According to r²SCAN+rVV10, β-CsBiS2 has a magnetization M of 0.00 μB per atom.
At the r2SCAN level, Zr3NbC4 [#166] shows a magnetization M of 0.00 μB per atom.
According to r²SCAN+rVV10, Bi2SeS2 [#166] has a magnetization M of 0.00 μB per atom.
At the r2SCAN level, LiCdPS4 [#82] shows a magnetization M of 0.00 μB per atom.
At the HSE06 level, CaS [F-43m] shows a magnetization M of 0.00 μB per atom.
According to HSE06+D3, Na2PdSe2 [#36] has a magnetization M of 0.00 μB per atom.
At the r2SCAN level, Ba3SrSn2O6 [P-3m1] shows a magnetization M of 0.00 μB per atom.
At the r2SCAN level, CaSnO3 [Pnma] shows a magnetization M of 0.00 μB per atom.
According to r2SCAN, Ho2Ta2C3 [#12] (remark: 4f moments left out) has a magnetization M of 0.00 μB per atom.
At the r2SCAN level, YIn(AsO4)2 [#119] shows a magnetization M of 0.00 μB per atom.
According to r²SCAN+D4, C2H6S2 [#14] has a magnetization M of 0.00 μB per atom.
According to r2SCAN, TiTaC2 [#166] has a magnetization M of 0.00 μB per atom.
According to r2SCAN, MgMnTe2 [#115] has a magnetization M of 0.00 μB per atom.
At the r2SCAN level, Ca5Ga2N4 [#64] (remark: the magnetic order is undecided) shows a magnetization M of 0.06 μB per atom.
According to r2SCAN, LaZnTl [#194] has a magnetization M of 0.00 μB per atom.
At the r2SCAN level, Sr2Ni5Cu12 [#166] shows a magnetization M of 0.05 μB per atom.